Simulation summary

Crystal & Symmetry & Functional & Energy of formation [eV/atom] \\
\hline
TlCu$_2$TaS$_4$ (thallium copper tantalum sulfide) & Ama2 & r²SCAN & -0.8 \\
LiNd$_5$S$_8$ (lithium neodymium sulfide) & I-4 & HSE & -2.2 \\
La1 Lu31 O64 & Cm & r²SCAN & -3.2 \\
LuZrCo$_4$B$_4$ (lutetium zirconium cobalt boride) & P4/mmm & r²SCAN & -0.6 \\